{"formula": "the aqueous cleavage of the B-O bond of BF2-OSi(OH)3 (a cluster model of borosilicate glass) by acid hydrolysis with H3O⁺", "case": "3 further explicit waters, etchant at 1 mol/L, an alternative to the lowest path found, associative path", "xc": "LC-ωPBE-D3(BJ)/SMD//B3LYP-D4", "remark": "this method missed its lab check; probably too high, as the hydronium must stay beside the bond", "maximum Gibbs energy rise from the reactants or any minimum to a later transition state at 25 °C [kJ mol⁻¹]": 57.1}
{"formula": "aqueous SiF3-OSi(OH)F2 + HF2⁻ reaction (Si–O cleavage, SiO2 cluster model)", "case": "explicit solvation by 3 further H2O, 1 mol dm⁻³ etchant, by an associative mechanism", "xc": "ωB97M-V/SMD//B3LYP-D4", "remark": "this method missed its lab check", "maximum Gibbs energy rise from the reactants or any minimum to a later transition state at 25 °C [kJ mol⁻¹]": 13.2, "decadic logarithm of the Eyring–Polanyi rate per bond in s⁻¹ at 25 °C with etchant at 1 mol dm⁻³": 10.5}
{"formula": "Si-Si oxidation in the SiH2(SiH3)-SiH3 silicon cluster model by H2O2(aq)", "case": "3 further explicit waters, etchant at 1 mol/L, a second alternative to the lowest path found, one-step oxidation", "xc": "LC-ωPBE-D3(BJ)/SMD//B3LYP-D4", "remark": "this method missed its lab check", "maximum Gibbs energy rise from the reactants or any minimum to a later transition state at 25 °C [kJ mol⁻¹]": 162.3}
{"formula": "reaction of the Cl⁻ anion with WO2(OH)–OWO2OH (model compound for WO3) that cleaves the W–O linkage in water", "case": "explicit solvation by 3 extra H2O, etchant conc. 1 M, alternate mechanism to the lowest found, via initial addition of the new ligand to the metal", "xc": "PBE0-D3(BJ)/SMD//B3LYP-D4", "remark": "this method missed its lab check; the metal has fewer neighbors than in many solids, so may react far more easily than its film; the metal may hold too few waters; ωB97M-V's barriers on metals are below measured ones; forms with a further bridge, which can be much lower, were left out", "maximum Gibbs energy rise from the reactants or any minimum to a later transition state at 25 °C [kJ mol⁻¹]": 47.4}
{"formula": "H3O⁺-assisted Si–O bond scission by HF in the hafnium silicate cluster Si(OH)3-OHf(OH)3 in water", "case": "3 more waters included explicitly, 1 mol dm⁻³ etchant with its components already associated, proceeds associatively", "xc": "ωB97M-V/SMD//B3LYP-D4", "remark": "this method missed its lab check; the metal has fewer neighbors than in many solids, so may react far more easily than its film; the metal may hold too few waters; forms with a further bridge, which can be much lower, were left out", "maximum Gibbs energy rise from the reactants or any minimum to a later transition state at 25 °C [kJ mol⁻¹]": 59.3, "common logarithm of the transition-state theory (TST) rate per bond per second with 1 molar pre-associated etchant at 25 °C": 2.4}
{"formula": "the aqueous cleavage of the Ga-P bond of Ga(OH)2(H2O)-PH2 (a cluster model of GaP) by HF", "case": "1 further explicit water, etchant at 1 mol/L, a path on which the metal first binds the new group", "xc": "DLPNO-CCSD(T)/CBS//B3LYP-D4 plus ωB97M-V/SMD solvation", "remark": "this method missed its lab check; the metal has fewer neighbors than in many solids, so may react far more easily than its film; the metal may hold too few waters; ωB97M-V's barriers on metals are below measured ones", "maximum Gibbs energy rise from the reactants or any minimum to a later transition state at 25 °C [kJ mol⁻¹]": 71.4, "decadic logarithm of the Eyring–Polanyi rate per bond in s⁻¹ at 25 °C with etchant at 1 mol dm⁻³": 0.3}
{"formula": "the aqueous cleavage of the Si-N bond of Si(NH2)F2-N(SiH3)2 (a cluster model of silicon nitride) by H3PO4", "case": "3 further explicit waters, etchant at 1 mol/L, an alternative to the lowest path found, associative path", "xc": "ωB97M-V/C-PCM//B3LYP-D4", "remark": "this method missed its lab check; ωB97M-V's Si-N barriers are far below those from measured etch rates", "maximum Gibbs energy rise from the reactants or any minimum to a later transition state at 25 °C [kJ mol⁻¹]": 61.6}
{"formula": "splitting of Zn(OH)(H2O)2-OIn(OH)2(H2O) at the Zn-O linkage by aqueous HCl etchant (cluster model for IGZO, ITO and other In, Ga, Zn or Sn oxides)", "case": "with 3 extra waters treated explicitly, 1 mol L⁻¹ preassembled etchant, metal first coordinates the incoming group", "xc": "r2SCAN-D4/SMD//B3LYP-D4", "remark": "this method missed its lab check; the metal has fewer neighbors than in many solids, so may react far more easily than its film; the metal may hold too few waters; ωB97M-V's barriers on metals are below measured ones; forms with a further bridge, which can be much lower, were left out", "maximum Gibbs energy rise from the reactants or any minimum to a later transition state at 25 °C [kJ mol⁻¹]": 27.6, "common logarithm of the transition-state theory (TST) rate per bond per second with 1 molar pre-associated etchant at 25 °C": 8.0}
{"formula": "aqueous cleavage of the Si-Si bond of SiH2(OH)-SiH2PH2 (a cluster model of phosphorus-doped silicon) by HF2⁻", "case": "explicit solvation by 3 further H2O, 1 mol dm⁻³ etchant, by an associative mechanism", "xc": "LC-ωPBE-D3(BJ)/SMD//B3LYP-D4", "remark": "this method missed its lab check", "maximum Gibbs energy rise from the reactants or any minimum to a later transition state at 25 °C [kJ mol⁻¹]": 88.0, "decadic logarithm of the Eyring–Polanyi rate per bond in s⁻¹ at 25 °C with etchant at 1 mol dm⁻³": -2.6}
{"formula": "reaction of aqueous OH⁻ with SiH2(SiH3)-F (a cluster model of Si after halogen etching) that breaks the Si-F bond", "case": "explicit solvation by 3 further H2O, 1 mol dm⁻³ etchant, by an associative mechanism", "xc": "PBE0-D3(BJ)/SMD//B3LYP-D4", "remark": "this method missed its lab check; rough, as its top isn't a saddle", "maximum Gibbs energy rise from the reactants or any minimum to a later transition state at 25 °C [kJ mol⁻¹]": 35.0, "decadic logarithm of the Eyring–Polanyi rate per bond in s⁻¹ at 25 °C with etchant at 1 mol dm⁻³": 6.7}
{"formula": "attack of F⁻(aq) that cleaves the Hf–O linkage in Hf(OH)3–OSi(OH)3 (a molecular model of hafnium silicate)", "case": "pathway with the entering group first bound to the metal, at 1 M etchant with 3 more explicit waters", "xc": "PBE0-D3(BJ)/SMD//B3LYP-D4", "remark": "this method missed its lab check; the metal has fewer neighbors than in many solids, so may react far more easily than its film; the metal may hold too few waters; ωB97M-V's barriers on metals are below measured ones; forms with a further bridge, which can be much lower, were left out", "maximum Gibbs energy rise from the reactants or any minimum to a later transition state at 25 °C [kJ mol⁻¹]": 44.4, "decadic logarithm of the Eyring–Polanyi rate per bond in s⁻¹ at 25 °C with etchant at 1 mol dm⁻³": 5.0}
{"formula": "reaction SiF3-OSiH3 + HF + CH3COOH (aq, Si-O cleavage, SiO2 cluster model)", "case": "3 more waters included explicitly, 1 mol dm⁻³ etchant with its components already associated, proceeds associatively", "xc": "LC-ωPBE-D3(BJ)/SMD//B3LYP-D4", "remark": "this method missed its lab check", "maximum Gibbs energy rise from the reactants or any minimum to a later transition state at 25 °C [kJ mol⁻¹]": 30.2, "common logarithm of the transition-state theory (TST) rate per bond per second with 1 molar pre-associated etchant at 25 °C": 7.5}
{"formula": "H3PO4-induced Si–O bond breaking in SiF3-OAs(OH)2, a model compound for arsenic-doped oxide (AsSG), in water", "case": "explicit solvation by 3 further H2O, 1 mol dm⁻³ etchant, by an associative mechanism", "xc": "ωB97M-V/SMD//B3LYP-D4", "remark": "this method missed its lab check", "maximum Gibbs energy rise from the reactants or any minimum to a later transition state at 25 °C [kJ mol⁻¹]": 45.2, "decadic logarithm of the Eyring–Polanyi rate per bond in s⁻¹ at 25 °C with etchant at 1 mol dm⁻³": 4.9, "log10 of the dilute-limit bimolecular TST rate constant per bond in M⁻¹ s⁻¹ at 25 °C": 4.9}
{"formula": "hydrolysis of the Si–N bond in the silicon nitride cluster model Si(NH2)2F-NHSiH3 by water in aqueous solution", "case": "associative mechanism in pure water, 3 extra explicit H2O, alternative to the lowest-energy path found", "xc": "LC-ωPBE-D3(BJ)/SMD//B3LYP-D4", "remark": "this method missed its lab check; the vibrations don't confirm a saddle; ωB97M-V's Si-N barriers are far below those from measured etch rates", "maximum Gibbs energy rise from the reactants or any minimum to a later transition state at 25 °C [kJ mol⁻¹]": 58.6}
{"formula": "oxidation of the Ge-Sn bond in the GeSn cluster model Ge(OH)3-SnH3 by aqueous peracetic acid", "case": "3 more waters included explicitly, 1 mol dm⁻³ etchant, oxidation proceeds stepwise", "xc": "ωB97M-V/SMD//B3LYP-D4", "remark": "this method missed its lab check; B3LYP-D4 and ωB97M-V disagree, so the saddle may be misplaced", "maximum Gibbs energy rise from the reactants or any minimum to a later transition state at 25 °C [kJ mol⁻¹]": 98.1, "decadic logarithm of the Eyring–Polanyi rate per bond in s⁻¹ at 25 °C with etchant at 1 mol dm⁻³": -4.4, "log10 of the dilute-limit bimolecular TST rate constant per bond in M⁻¹ s⁻¹ at 25 °C": -4.4}
{"formula": "the aqueous cleavage of the Si-O bond of Si(OH)3-OB(OH)2 (a cluster model of borosilicate glass) by OH⁻", "case": "3 further explicit waters, etchant at 1 mol/L, associative path", "xc": "PBE0-D3(BJ)/SMD//B3LYP-D4", "remark": "this method missed its lab check", "maximum Gibbs energy rise from the reactants or any minimum to a later transition state at 25 °C [kJ mol⁻¹]": 60.1, "decadic logarithm of the Eyring–Polanyi rate per bond in s⁻¹ at 25 °C with etchant at 1 mol dm⁻³": 2.3}
{"formula": "wet chemical oxidation of the Ge-Si bond in SiGe (cluster model GeF3-SiH3) by aqueous H2O2", "case": "3 more waters included explicitly, 1 mol dm⁻³ etchant, oxidation proceeds stepwise", "xc": "ωB97M-V/C-PCM//B3LYP-D4", "remark": "this method missed its lab check; another path, with a much lower barrier, may be taken instead; ωB97M-V's barriers for Ge and SiGe are far above those from measured etch rates", "maximum Gibbs energy rise from the reactants or any minimum to a later transition state at 25 °C [kJ mol⁻¹]": 66.0, "decadic logarithm of the Eyring–Polanyi rate per bond in s⁻¹ at 25 °C with etchant at 1 mol dm⁻³": 1.2}
{"formula": "aqueous cleavage of the Ti-N bond of Ti(OOH)(OH)2-NHTi(OH)3 (a cluster model of titanium nitride in peroxide) by acid hydrolysis with H3O⁺", "case": "3 additional explicit water molecules, 1 M etchant, hydrolysis", "xc": "ωB97M-V/SMD//B3LYP-D4", "remark": "this method missed its lab check; the metal has fewer neighbors than in many solids, so may react far more easily than its film; the metal may hold too few waters; ωB97M-V's barriers on metals are below measured ones; forms with a further bridge, which can be much lower, were left out", "maximum Gibbs energy rise from the reactants or any minimum to a later transition state at 25 °C [kJ mol⁻¹]": 37.9, "decadic logarithm of the Eyring–Polanyi rate per bond in s⁻¹ at 25 °C with etchant at 1 mol dm⁻³": 6.2}
{"formula": "the aqueous cleavage of the Si-O bond of Si(CH2Cl)(OH)2-OSiH3 (a cluster model of a low-k film or a silane's monolayer) by acid hydrolysis with H3O⁺", "case": "3 further explicit waters, etchant at 1 mol/L, associative path", "xc": "ωB97M-V/SMD//B3LYP-D4", "remark": "this method missed its lab check; probably too high, as the hydronium must stay beside the bond", "maximum Gibbs energy rise from the reactants or any minimum to a later transition state at 25 °C [kJ mol⁻¹]": 93.6, "decadic logarithm of the Eyring–Polanyi rate per bond in s⁻¹ at 25 °C with etchant at 1 mol dm⁻³": -3.6, "log10 of the dilute-limit bimolecular TST rate constant per bond in M⁻¹ s⁻¹ at 25 °C": -3.6}
{"formula": "the aqueous cleavage of the Y-O bond of YCl2(H2O)-OY(OH)2(H2O) (a cluster model of Y2O3) by F⁻", "case": "3 further explicit waters, etchant at 1 mol/L, a path on which the metal first binds the new group", "xc": "PBE0-D3(BJ)/SMD//B3LYP-D4", "remark": "this method missed its lab check; the metal has fewer neighbors than in many solids, so may react far more easily than its film; the metal may hold too few waters; ωB97M-V's barriers on metals are below measured ones; forms with a further bridge, which can be much lower, were left out", "maximum Gibbs energy rise from the reactants or any minimum to a later transition state at 25 °C [kJ mol⁻¹]": 42.0, "decadic logarithm of the Eyring–Polanyi rate per bond in s⁻¹ at 25 °C with etchant at 1 mol dm⁻³": 5.4}
{"formula": "aqueous Si(OSiH3)2(OH)-OSiH3 + OH⁻ reaction (Si–O cleavage, SiO2 cluster model)", "case": "explicit solvation by 3 further H2O, 1 mol dm⁻³ etchant, by an associative mechanism", "xc": "DLPNO-CCSD(T)/CBS//B3LYP-D4 plus ωB97M-V/SMD solvation", "remark": "this method missed its lab check", "maximum Gibbs energy rise from the reactants or any minimum to a later transition state at 25 °C [kJ mol⁻¹]": 80.3, "decadic logarithm of the Eyring–Polanyi rate per bond in s⁻¹ at 25 °C with etchant at 1 mol dm⁻³": -1.3}
{"formula": "Si–N bond cleavage in the silicon oxynitride cluster model Si(OSiH3)2(NH2)-NHSiH3 by HF2⁻ in aqueous solution", "case": "explicit solvation by 3 further H2O, 1 mol dm⁻³ etchant, by an associative mechanism", "xc": "LC-ωPBE-D3(BJ)/SMD//B3LYP-D4", "remark": "this method missed its lab check; probably overstates the barrier, as another protonated group would leave first; ωB97M-V's Si-N barriers are far below those from measured etch rates", "maximum Gibbs energy rise from the reactants or any minimum to a later transition state at 25 °C [kJ mol⁻¹]": 50.5, "decadic logarithm of the Eyring–Polanyi rate per bond in s⁻¹ at 25 °C with etchant at 1 mol dm⁻³": 3.9}
{"formula": "aqueous oxidation of the Si-H bond of Si(OSiH3)3-H (a cluster model of silicon's native oxide) by peracetic acid", "case": "3 more waters included explicitly, 1 mol dm⁻³ etchant, oxidation proceeds stepwise", "xc": "ωB97M-V/C-PCM//B3LYP-D4", "remark": "this method missed its lab check", "maximum Gibbs energy rise from the reactants or any minimum to a later transition state at 25 °C [kJ mol⁻¹]": 121.6, "decadic logarithm of the Eyring–Polanyi rate per bond in s⁻¹ at 25 °C with etchant at 1 mol dm⁻³": -8.5}
{"formula": "the aqueous cleavage of the Si-N bond of Si(NH2)2F-NHSiH3 (a cluster model of silicon nitride) by H3PO4", "case": "6 further explicit waters, etchant at 1 mol/L, associative path", "xc": "ωB97M-V/SMD//B3LYP-D4", "remark": "this method missed its lab check; probably overstates the barrier, as another protonated group would leave first; ωB97M-V's Si-N barriers are far below those from measured etch rates", "maximum Gibbs energy rise from the reactants or any minimum to a later transition state at 25 °C [kJ mol⁻¹]": 31.7, "decadic logarithm of the Eyring–Polanyi rate per bond in s⁻¹ at 25 °C with etchant at 1 mol dm⁻³": 7.2}
{"formula": "attack of HF2⁻ on Si(OH)3-OSn(OH)3 (a cluster representing tin silicate) that breaks the Si–O bond in water", "case": "3 added explicit waters, c(etchant) = 1 mol/L, associative path instead of the lowest path located", "xc": "r2SCAN-D4/SMD//B3LYP-D4", "remark": "this method missed its lab check; the metal has fewer neighbors than in many solids, so may react far more easily than its film; the metal may hold too few waters; forms with a further bridge, which can be much lower, were left out", "maximum Gibbs energy rise from the reactants or any minimum to a later transition state at 25 °C [kJ mol⁻¹]": 47.6}
{"formula": "the aqueous oxidation of the Si-H bond of Si(SiH3)(OH)2-H (a cluster model of silicon) by peracetic acid", "case": "3 further explicit waters, etchant at 1 mol/L, multistep oxidation", "xc": "ωB97M-V/C-PCM//B3LYP-D4", "remark": "this method missed its lab check", "maximum Gibbs energy rise from the reactants or any minimum to a later transition state at 25 °C [kJ mol⁻¹]": 108.8, "decadic logarithm of the Eyring–Polanyi rate per bond in s⁻¹ at 25 °C with etchant at 1 mol dm⁻³": -6.3}
{"formula": "H3O⁺-assisted Si–O bond scission by HF in the titanium silicate cluster Si(OH)3-OTi(OH)3 in water", "case": "associative mechanism, not the lowest pathway located, 3 additional explicit waters, preformed etchant complex at 1 mol/L", "xc": "LC-ωPBE-D3(BJ)/SMD//B3LYP-D4", "remark": "this method missed its lab check; the metal has fewer neighbors than in many solids, so may react far more easily than its film; the metal may hold too few waters; forms with a further bridge, which can be much lower, were left out", "maximum Gibbs energy rise from the reactants or any minimum to a later transition state at 25 °C [kJ mol⁻¹]": 46.4}
{"formula": "silicon–oxygen bond rupture by the combined action of HF and H3PO4 in water for the Si(CH3)3–OSiH3 cluster representing a low-k organosilicate", "case": "3 extra explicit H2O, [preassociated etchant] = 1 M, direct route, no adduct", "xc": "PBE0-D3(BJ)/SMD//B3LYP-D4", "remark": "this method missed its lab check", "maximum Gibbs energy rise from the reactants or any minimum to a later transition state at 25 °C [kJ mol⁻¹]": 100.1, "common logarithm of the transition-state theory (TST) rate per bond per second with 1 molar pre-associated etchant at 25 °C": -4.7}
{"formula": "cleavage of the Ga–N bond by HF in water for the GaCl2(H2O)-NH2 cluster model of GaN", "case": "pathway with the entering group first bound to the metal, at 1 M etchant with 3 more explicit waters", "xc": "ωB97M-V/C-PCM//B3LYP-D4", "remark": "this method missed its lab check; the metal has fewer neighbors than in many solids, so may react far more easily than its film; the metal may hold too few waters; ωB97M-V's barriers on metals are below measured ones", "maximum Gibbs energy rise from the reactants or any minimum to a later transition state at 25 °C [kJ mol⁻¹]": 48.5, "decadic logarithm of the Eyring–Polanyi rate per bond in s⁻¹ at 25 °C with etchant at 1 mol dm⁻³": 4.3}
{"formula": "aqueous Si–Cl bond cleavage in SiCl2(OH)-Cl by H2O with the assistance of HF", "case": "3 added explicit waters, c(etchant) = 1 mol/L, associative path instead of the lowest path located", "xc": "LC-ωPBE-D3(BJ)/SMD//B3LYP-D4", "remark": "this method missed its lab check", "maximum Gibbs energy rise from the reactants or any minimum to a later transition state at 25 °C [kJ mol⁻¹]": 52.6}
{"formula": "cleavage of the Si–O bond by H3PO4 in water for the Si(OSiH3)3-OH cluster model of SiO2", "case": "explicit solvation by 3 further H2O, 1 mol dm⁻³ etchant, by an associative mechanism", "xc": "r2SCAN-D4/SMD//B3LYP-D4", "remark": "this method missed its lab check", "maximum Gibbs energy rise from the reactants or any minimum to a later transition state at 25 °C [kJ mol⁻¹]": 60.1, "decadic logarithm of the Eyring–Polanyi rate per bond in s⁻¹ at 25 °C with etchant at 1 mol dm⁻³": 2.3}
{"formula": "aqueous Zr–N bond cleavage by H2O in Zr(OH)3-NH2 (oxidized Zr nitride surface cluster)", "case": "pure-water hydrolysis, 3 explicit water molecules added", "xc": "r2SCAN-D4/SMD//B3LYP-D4", "remark": "this method missed its lab check; the metal has fewer neighbors than in many solids, so may react far more easily than its film; the metal may hold too few waters; ωB97M-V's barriers on metals are below measured ones", "maximum Gibbs energy rise from the reactants or any minimum to a later transition state at 25 °C [kJ mol⁻¹]": 43.4, "log10 k (Eyring, per bond, k in s⁻¹, 25 °C, pure water)": 5.2}